diamond cubic Si [Fd3̄m, #227], N–Au defect pair (N(Si)–Au(Si)), charge 0, spin 1, about C3v symmetry, nucleus: Au with 3 Si at 2.41 Å, part of the defect and with the most spin; PBEsol on HSE06 geometries (remark: the ground state is unsure); atomic spin population (Voronoi partitioning) 0.331 electrons
monoclinic HfO₂, O vacancy, charge -1, spin 1/2, on the O site with 4 Hf at a mean 2.20 Å, about C1 symmetry, nucleus: Hf with 6 O at 2.08 to 2.26 Å, with the most spin; PBEsol on HSE06 geometries; atomic spin population (Voronoi partitioning) 0.216 electrons
4H-SiC [P6₃mc, #186], vacancy–Cl defect pair (V(Si)–Cl(C)), 4H polytype, charge +2, spin 3/2, on the hexagonal site of Si and the quasi-cubic site of C, about Cs symmetry, nucleus: Si with 4 C at 1.84 to 1.89 Å, 1.84 Å from the atom with the most spin, mean of 4 alike; PBEsol on HSE06 geometries (remark: a state with opposed spins is lower; the ground state is unsure); atomic spin population (Voronoi partitioning) 0.015 electrons
α-quartz SiO₂ [P3₂21, #154], Na at an interstitial site, charge 0, spin 1/2, about C1 symmetry, nucleus: Si with 4 O at 1.69 to 1.76 Å, with the most spin; r²SCAN on HSE06 geometries (remark: this charge is never the stable one); atomic spin population (Voronoi partitioning) 0.568 electrons
β-Si₃N₄, Si vacancy, charge -1, spin 1/2, about C1 symmetry, nucleus: Si with 4 N at 1.69 to 1.74 Å, 1.69 Å from the atom with the most spin; HSE06 hybrid DFT; atomic spin population (Voronoi partitioning) 0.011 electrons; site-projected net spin of s character (PAW sphere) -0.003 electrons; integrated p spin density inside the atomic PAW sphere -0.004 electrons; atomic d spin population ρ_d (PAW sphere) 0.010 electrons